Calculated properties

formula & symmetry & method & field gradient Vzz (Ni) [×10²¹ V/m²] & field gradient's asymmetry (Ni) & quadrupole coupling size (Ni) [MHz] & highest NQR line (Ni) [MHz] & field gradient Vzz (Rh) [×10²¹ V/m²] & field gradient's asymmetry (Rh) \\
\hline
Mg$_{4}$NiRh & P4/mmm, #123 & DFT (r2SCAN) & -2.74 & 0.00 & 10.7 & 5.37 & 4.77 & 0.00 \\